Task: estimate the r2SCAN result for a pair made of a Ga-site vacancy and a Sn-on-Ga substitution in zinc-blende GaP (in the lowest form on its migration path) (remark: a rival form or path lies close; not checked against measurements).
Answer: relaxation volume (charge -2, Fermi level at the valence band top) -3.5 Å³ and relaxation volume (charge -2, Fermi level at the conduction band bottom) 2.6 Å³

Q: What does PBEsol on HSE06 geometries give for a pair made of the vacancy and a substitutional Bi atom in diamond-cubic Ge (Fd-3m) (at the measured lattice, charge -2, spin 1/2, about Cs symmetry) (remark: probably depends on the cell's size; sensitive to the k-mesh)?
A: The net spin on all the Bi atoms is 0.01 electrons and the net spin on all the Ge atoms is 0.99 electrons.

Q: What does r2SCAN give for interstitial Si in rhombohedral LaAlO3 (R-3c) (in the lowest form on its migration path) (remark: rough, as the host's stress is far from linear; depends on the cell's size; a rival form or path lies close; not checked against measurements)?
A: The lowest principal value of the elastic dipole (positive if it expands the crystal) (charge 0) is 23.5 eV, the middle principal value of the elastic dipole (positive if it expands the crystal) (charge 0) is 27.3 eV and the highest principal value of the elastic dipole (positive if it expands the crystal) (charge 0) is 35.2 eV.

Q: What does HSE06 give for C on O's site next to interstitial H in HfO2 (Pca21) (charge 0, spin 1/2, on the O site with 3 Hf at a mean 2.10 Å, about C1 symmetry, nucleus: O with 3 Hf at 2.03 to 2.18 Å, 2.78 Å from the atom with the most spin) (remark: this charge is never the stable one; the electron may be partly the host's own)?
A: The net p spin on the atom (in its PAW sphere) is 0.029 electrons.

Q: What does r2SCAN on r2SCAN+rVV10 geometries give for a C atom (in C4H10AlO; bonded to 3 H and C; one of 2 alike) of the adsorbed product of the step O-AlEt2* + H2O2 → O-AlEt(OEt)* + H2O (earlier: AlEt3 monomer binds at O-H and loses Et as C2H6) on (0001)-oriented α-Al2O3 with its surface hydroxylated to 15.3 bridging OH per nm² (coverage 0.73 per nm²) (remark: the product may have lower forms)?
A: The Bader charge of C (ground state) is -0.03 e, the Bader charge of C (with the core hole, counting its charge) is -1.07 e, the adsorbate's gain of Bader electrons with the core hole (which overstates the charge transfer) is 0.08 and the range of the initial-state C 1s shifts over the like atoms (highest less lowest) is 0.11 eV.

Task: estimate the r2SCAN+rVV10//rev-vdW-DF2 result for the reaction Al(EtCp)* → Al* + (EtCp)* on Al/Ru-terminated RuAl(110) (remark: the same calculation in rev-vdW-DF2 missed its lab check; the barrier may be too low, as DFT didn't follow the whole path; DFT didn't follow the whole path; the slab's lower magnetic state isn't used).
Answer: activation barrier from the adsorbed reactant 0.73 eV and energy of the transition state relative to the gas-phase reactant -3.02 eV

Q: What does r2SCAN give for an O atom (bonded to 1 Ga and 3 Zn; 2.36 Å from the defect) at an O vacancy holding one H (charge -1; as H on metal; the missing O was bonded to 1 Ga and 2 Zn; nearest metals Zn at 1.5 Å, Ga at 1.6 Å, Zn at 1.9 Å, Ga at 3.2 Å and Zn at 3.2 Å) in amorphous gallium zinc oxide with an atomic Ga:Zn ratio of 1:2 (remark: such values missed their lab check; a learned potential made the glass; metals trap two of the electrons, and in HSE06 such forms are almost never as stable as charge +1)?
A: The quadrupole coupling C_Q of ¹⁷O is -3.58 MHz and the field-gradient asymmetry η is 0.77.

Q: What does LAK on r2SCAN geometries give for an O atom (bonded to 3 Ga; 2.85 Å from the defect) at an O vacancy holding two H (charge +2; as one H on metal and a hydroxyl; the missing O was bonded to 3 Ga; nearest metals Ga at 1.8 Å, Ga at 1.8 Å, Ga at 2.5 Å, Ga at 3.3 Å and Ga at 3.4 Å) in amorphous gallium zinc oxide with an atomic Ga:Zn ratio of 5:1 (remark: such values missed their lab check; a learned potential made the glass)?
A: The quadrupole coupling C_Q of ¹⁷O is 4.19 MHz.

Q: What does ωB97M-V/SMD//B3LYP-D4 give for the intermediate in the aqueous cleavage of the Si-O bond of Si(OH)3-OSi(NH2)3 (a cluster model of silicon oxynitride) by H3PO4 (3 further explicit waters, etchant at 1 mol/L, associative path; at this point: adduct)?
A: The Si-O Wiberg bond order (bond to the leaving group) is 0.65, the intrinsic atomic orbital charge on the central Si is 1.87 e and the intrinsic atomic orbital charge on the leaving O is -1.01 e.

Task: estimate the ωB97M-V/SMD//B3LYP-D4 result for the aqueous cleavage of the Si-O bond of Si(OH)2-O in the ring Si(OH)2O(SiH2O)4 (a cluster model of SiO2) by OH⁻ with N(CH3)4⁺ (3 further explicit waters, etchant at 1 mol/L, its parts already together, associative path) (remark: this method missed its lab check).
Answer: gas-phase electronic part of the Gibbs energy barrier at 25 °C 54.9 kJ/mol, continuum solvation part of the Gibbs energy barrier at 25 °C -0.4 kJ/mol, zero-point part of the Gibbs energy barrier at 25 °C 2.0 kJ/mol, thermal enthalpy part of the Gibbs energy barrier at 25 °C -6.4 kJ/mol and entropic (-TΔS) part of the Gibbs energy barrier at 25 °C 14.5 kJ/mol

Q: What does r2SCAN give for a pair made of a Be interstitial defect and a Be-on-Ga substitution in wurtzite GaN (in its lowest form at each charge) (remark: not checked against measurements)?
A: The relaxation volume (charge +1, Fermi level at the valence band top) is -1.3 Å³, the relaxation volume (charge +1, Fermi level at the conduction band bottom) is 4.4 Å³, the slope of the formation energy with tensile biaxial strain in the (001) plane (charge +1, Fermi level at the valence band top) is 5 meV/%, the slope of the formation energy with tensile strain under uniaxial stress along [100] (charge +1, Fermi level at the valence band top, minimum over orientations) is -11 meV/% and the slope of the formation energy with tensile strain under uniaxial stress along [100] (charge +1, Fermi level at the valence band top, maximum over orientations) is 27 meV/%.

Q: What does r2SCAN+rVV10 give for Ga-Gd codoped zincblende AlN with 8.33% and 8.33% of the cations replaced, respectively (stress-free, one quasi-random Al40Ga4Gd4N48 cell)?
A: The effective coordination number of Al is 4.0, the mean bond length of Al is 1.901 Å, the effective coordination number of Gd is 4.0, the mean bond length of Gd is 2.210 Å, the effective coordination number of Ga is 4.0 and the mean bond length of Ga is 1.961 Å.

Q: What does PBEsol on HSE06 geometries give for a pair made of a Na-on-Mg substitution and a Li-on-Mg substitution in magnesium oxide MgO (Fm-3m) (charge 0, spin 1, about C2v symmetry, nucleus: Mg with 6 O at 2.07 to 2.15 Å, 2.15 Å from the atom with the most spin, mean of 4 alike) (remark: HSE06, which gave the structure, may spread the hole too far; the isotropic part lacks core polarization)?
A: The isotropic ²⁵Mg hyperfine coupling a is 1.07 MHz and the axial ²⁵Mg hyperfine coupling b (A∥ = a + 2b) is -0.04 MHz.

Task: estimate the DD-r2SCAN result for a pair made of a substitutional Zn atom and a substitutional C atom in diamond cubic Si (in its lowest form at each charge).
Answer: relaxation volume (charge -1, Fermi level at the valence band top) -22.1 Å³, relaxation volume (charge -1, Fermi level at the conduction band bottom) -19.4 Å³, slope of the formation energy with tensile biaxial strain in the (001) plane (charge -1, Fermi level at the valence band top, minimum over orientations) 134 meV/%, slope of the formation energy with tensile biaxial strain in the (001) plane (charge -1, Fermi level at the valence band top, maximum over orientations) 193 meV/%, slope of the formation energy with tensile strain under uniaxial stress along [110] (charge -1, Fermi level at the valence band top, minimum over orientations) 54 meV/% and slope of the formation energy with tensile strain under uniaxial stress along [110] (charge -1, Fermi level at the valence band top, maximum over orientations) 126 meV/%

Task: estimate the LAK on r2SCAN geometries result for an O atom (bonded to 4 Zn; 3.49 Å from the defect) at an O vacancy (charge 0; the missing O was bonded to 1 In and 3 Zn; nearest metals Zn at 1.7 Å, In at 1.8 Å, Zn at 2.1 Å, Zn at 2.2 Å and Zn at 3.2 Å) in amorphous indium zinc oxide with an atomic In:Zn ratio of 1:5 (remark: such values missed their lab check; a learned potential made the glass; includes a lasting rearrangement of the glass).
Answer: quadrupole coupling C_Q of ¹⁷O 2.89 MHz

Q: What does LAK on r2SCAN geometries give for a Zn atom (bonded to 5 O at 1.96 to 2.33 Å) in amorphous indium zinc oxide with an atomic In:Zn ratio of 2:1 (defect-free, quenched sample 8) (remark: such values missed their lab check; a learned potential made the glass)?
A: The quadrupole coupling C_Q of ⁶⁷Zn is -22.1 MHz.

Task: estimate the DD-PBE0 on HSE06 geometries result for a Nb-on-Zr substitution in monoclinic ZrO2 (charge -1, spin 1, about C1 symmetry, nucleus: Zr with 7 O at 2.05 to 2.29 Å, 3.43 Å from the atom with the most spin) (remark: not checked against measurements).
Answer: quadrupole coupling eQVzz/h of ⁹¹Zr -20.4 MHz

Q: What does r2SCAN+rVV10 give for a neutral Se atom on P's site in (2×4) mixed-dimer phase of the bare InP(001) surface (2.77 nm² cell) (remark: the reference's carrier lies at the surface, so it depends on that one's depth)?
A: The Bader charge of the Se atom (in the top atomic layer) is -0.82 e, the Bader charge of the Se atom (in the third atomic layer) is -0.92 e, the Bader charge of the Se atom (in the fifth atomic layer) is -0.88 e and the Bader charge of the Se atom (in the seventh atomic layer) is -0.88 e.

Task: estimate the HSE06 result for O vacancy with added S near the amorphous SiO2/amorphous InGaZnO4 interface (0.7 Å into the amorphous InGaZnO4 from interface 2) (remark: one site in one model).
Answer: net spin moment (charge state +2) 0.00 μB, length of the S atom's shortest bond, to O (charge state +2) 1.638 Å and intrinsic atomic orbital (IAO) charge of the S atom (charge state +2) 0.23 e

Task: estimate the one-shot HSE06 on r2SCAN+rVV10 orbitals and geometries result for a free-standing (100) film of 8 cation layers cut from tetragonal (P42/nmc) Hf0.5Zr0.5O2 (indexed on a 3.6 × 3.6 × 5.2 Å cell, Hf and Zr in alternate planes, with 1 × (O replaced by NH) on each face per 37 Å² cell) (remark: not checked against measurements; the bare film is only metastable; it may have no barrier to the lower form; sensitive to the arrangement of H; only metastable).
Answer: change in ionisation energy from the bare film (from the bulk band edge, mean of both faces) -0.64 eV

Q: What does ωB97M-V/SMD//B3LYP-D4 give for the aqueous cleavage of the Si-H bond of Si-H at a corner of a ten-atom cage cut from silicon and capped with H, as on a (111) face (a cluster model of silicon) by OH⁻ with N(CH3)4⁺ (3 further explicit waters, etchant at 1 mol/L, its parts already together, associative path) (remark: this method missed its lab check)?
A: The gas-phase electronic part of the Gibbs energy barrier at 25 °C is -30.5 kJ/mol, the continuum solvation part of the Gibbs energy barrier at 25 °C is 39.4 kJ/mol, the zero-point part of the Gibbs energy barrier at 25 °C is 2.6 kJ/mol, the thermal enthalpy part of the Gibbs energy barrier at 25 °C is -0.1 kJ/mol and the entropic (-TΔS) part of the Gibbs energy barrier at 25 °C is 58.8 kJ/mol.

Task: estimate the r2SCAN + transition-state theory with a kT/h prefactor result for a Si dangling bond (backed by three Si, a centre of the Pb family) near the interface of SiO2/Si0.75Ge0.25(110) strained to Si (0.9 Å into the Si0.75Ge0.25 from interface 1, total charge 0, reaction: Si-H + HF → Si-F + H2) (remark: one path at one site in one model; not checked against measurements).
Answer: log10 of the zero-point-corrected forward rate per second (at 125 °C) -6.0, log10 of the zero-point-corrected forward rate per second (at 400 °C) 2.0, log10 of the zero-point-corrected reverse rate per second (at 125 °C) -14.4 and log10 of the zero-point-corrected reverse rate per second (at 400 °C) -3.0

Q: What does PBE0-D3(BJ)/SMD//B3LYP-D4 give for the breaking of the silicon-silicon bond in SiH2(SiH3)-SiH3 (a molecular model of silicon) by the OH⁻ ion in water (1 further explicit water, etchant at 1 mol/L, associative path) (remark: this method missed its lab check; the vibrations don't confirm a saddle; with so few waters the separated reactants lie too high, so the etchant seems too reactive)?
A: The Gibbs energy of the first transition state relative to the separated reactants (Si-O forms, 25 °C) is 37.2 kJ/mol.

Q: What does ωB97M-V/C-PCM//B3LYP-D4 give for the breaking of the Ge-Si bond in a cluster model of SiGe, GeH2F-SiH3, on reaction with HF2⁻ in the aqueous phase (3 further explicit waters, etchant at 1 mol/L, associative path) (remark: this method missed its lab check; rough, as its top isn't a saddle; ωB97M-V's barriers for Ge and SiGe are far above those from measured etch rates)?
A: The Gibbs energy barrier at 25 °C (largest rise from the reactants or any minimum reached first) is 156.6 kJ/mol and the log10 of the Eyring rate per bond in s⁻¹ (25 °C, 1 mol/L of etchant) is -14.6.

Q: What does LAK on r2SCAN geometries give for an O atom (bonded to 3 Ga; 2.85 Å from the defect) at interstitial H (charge +1; as a hydroxyl; nearest metals Ga at 2.3 Å, Ga at 2.4 Å, In at 2.8 Å, Ga at 2.9 Å and In at 3.0 Å) in amorphous In-Ga-Zn oxide (In:Ga:Zn = 1:2:1) (remark: such values missed their lab check; a learned potential made the glass; includes a lasting rearrangement of the glass; the sign means little, as η is near 1)?
A: The quadrupole coupling C_Q of ¹⁷O is 5.18 MHz.

Task: estimate the optB88-vdW//rev-vdW-DF2 result for the reaction SiCl4* → SiCl3* + Cl* on Si-terminated Mo3Si(110) precovered with 3.0 CO per nm² (1.35 nm² cell) (remark: the same calculation in rev-vdW-DF2 missed its lab check on clean surfaces' barriers; any barrier to entering the layer is left out; DFT didn't follow the whole path).
Answer: energy of the transition state relative to the gas-phase reactant -0.19 eV

Q: What does r2SCAN with a full core hole give for an O atom (neighbours Zn at 2.00 Å (which has 4 O), Zn at 2.08 Å (6 O), In at 2.11 Å (5 O), In at 2.16 Å (5 O); 2.46 Å from the defect) at an O vacancy (charge +2; the missing O was bonded to 2 In and 1 Zn; nearest metals In at 2.3 Å, Zn at 2.6 Å, Zn at 2.8 Å, In at 2.9 Å and Zn at 3.2 Å) in In-Ga-Zn oxide (amorphous, 2:1:2 metal atomic ratio) (remark: such values missed their lab check; a learned potential made the glass)?
A: The shift of the onset of the O K-edge absorption (relative to the same atom without the defect) is -0.58 eV and the shift of the centroid of the O K-edge absorption (relative to the same atom without the defect) is -0.41 eV.

Q: What does r2SCAN on HSE06 geometries give for a pair made of a Si-on-C antisite and a Mg-on-Si substitution in 4H-SiC (4H polytype, charge +3, spin 1/2, on the quasi-cubic site of C and the quasi-cubic site of Si, about Cs symmetry, nucleus: Mg with 3 C at 2.15 to 2.52 Å and 3 Si at 2.37 to 2.39 Å, part of the defect, 2.37 Å from the atom with the most spin) (remark: the isotropic part lacks core polarization)?
A: The isotropic ²⁵Mg hyperfine coupling a is -7.06 MHz and the axial ²⁵Mg hyperfine coupling b (A∥ = a + 2b) is -4.36 MHz.

Task: estimate the LAK on r2SCAN geometries result for an H atom (neighbours Ga at 1.67 Å (which has 3 O), Zn at 1.93 Å (3 O), Zn at 2.12 Å (3 O); nearest O at 2.81 and 2.82 Å) at an O vacancy holding one H (charge +1; as H on metal; the missing O was bonded to 1 Ga and 2 Zn; nearest metals Ga at 1.7 Å, Zn at 1.9 Å, Zn at 2.1 Å, Ga at 3.2 Å and Zn at 3.2 Å) in amorphous gallium zinc oxide with an atomic Ga:Zn ratio of 1:5 (remark: such values missed their lab check, which had only other elements; a learned potential made the glass).
Answer: quadrupole coupling C_Q of ²H 0.062 MHz and field-gradient asymmetry η 0.39

Task: estimate the ωB97X-D3(BJ) result for the gas-phase conversion of MoCl4 to MoBrCl3 via protonolysis by HBr with release of HCl.
Answer: Mo-Cl distance (reacting bond in the first reactant) 2.22 Å, Mo-Cl Mayer bond order (reacting bond in the first reactant) 1.12, Hirshfeld charge on the Mo in the first reactant 0.61 e, H-Br distance (reacting bond in the second reactant) 1.42 Å and H-Br Mayer bond order (reacting bond in the second reactant) 0.99

Task: estimate the r2SCAN on PBEsol geometries result for randomly placed In atoms on Si sites in TiSi2 (Fddd) (2.9 per 100 lattice sites, or 4% of the Si sites).
Answer: rough share of the projected density of states at the Fermi level (on Ti) 81 %, rough share of the projected density of states at the Fermi level (on Si) 16 % and rough share of the projected density of states at the Fermi level (on In) 3 %

Task: estimate the r2SCAN result for the Ti_Rh-N_i pair in Rh (Fm-3m) (108-site supercell, 3.38 Å apart, sharing 3 host neighbours, N beside 6 Rh) (remark: not checked against measurements; the interaction reaches far, so further shells and periodic images may matter).
Answer: binding energy (positive if they attract) 0.086 eV